crystal & space group & system & method & remark & result \\
\hline
Re & P6₃/mmc, No. 194 & vacancy-assisted indium migration, on Re's site, paired with a vacancy of Re & r2SCAN & - & net atomic charge of In from Bader analysis, lowest-energy state 0.31 e; μ(In) in the lowest-energy state 0 μB; relaxation volume in the lowest-energy state -0.3 Å3; minimum In-Re distance in the ground state 2.77 Å \\
In substituting for Nb in amorphous NbN & - & mean over sites & r2SCAN & a learned potential made the glass & q_Bader(In) 0.83 e; In Bader volume 15.3 Å3; local magnetic moment of In 0 μB; minimum interatomic distance to In 2.23 Å \\